Calculated properties

Within r²SCAN+rVV10, La6Ir2Te3Se(001) surface in C2/m, monoclinic (terminated by a half layer of Se over La) is found to have a change in distance of the outermost Se atoms from the slab midplane on relaxation of -0.15 Å. Experimentally, Fe3O4 (magnetite) has a work function of 4.05 eV (single crystal, 4.2 K, photothreshold, cleaved natural crystal, below Verwey transition, photoemission threshold). The (110) surface of Fe3O4 in Imma (ending in Fe2O4 over Fe) was studied in DFT (r2SCAN), where its workfunction equals 4.84 eV. Within DFT (r2SCAN), the (331) surface of In5S8 in F-43m (ending in half a plane of S over 2 In and, on the other side, ending in half a plane of S over In) is found to have an average surface energy of the two slab faces of 0.14 J/m2 and a mean direction-averaged surface stress (tensile positive) of 0.1 N/m. Within DFT (r2SCAN), a random substitutional alloy of Bi2O2.25S0.75 in P2_1/c, monoclinic (remark: The cell didn't keep the structure that is given, since its atoms moved up to 1.2 Å from their sites, so its values are those of a distorted form) is found to have an E_mix of 63.4 meV atom⁻¹, a regular solution parameter Ω of 0.563 eV per shared site, a density of 7.89 g/cc and a relative volume of mixing ΔV_mix/V_Vegard of 5.8 %. Within r²SCAN+rVV10 with HSE06 band edges, the O self-interstitial (O_i) in Te2SeO7 in Pmn2_1, orthorhombic (in equilibrium with the competing phases the host would decompose into) (remark: further charges may be stable) is found to have a formation energy (EF = Eg/2) of 0.94 eV. Within DFT (r2SCAN), a random substitutional alloy of YGe1−xCox (x = 0.25) in Cmcm, orthorhombic is found to have an atomic volume of 22.5 Å³/atom. Within DFT (r2SCAN), tetragonal YOF(100) surface (terminated by YOF over YOF) is found to have a change in distance of the outermost Y atoms from the slab midplane on relaxation of -0.18 Å, a change in distance of the outermost O atoms from the slab midplane on relaxation of 0.04 Å and a change in distance of the outermost F atoms from the slab midplane on relaxation of -0.09 Å. Within hybrid DFT (HSE06), Ca5Ga6O14(100) surface in Cmc2_1, orthorhombic (terminated by 2 O over CaGa, from the bulk band edges) is found to have an electron affinity χ of 1.56 eV.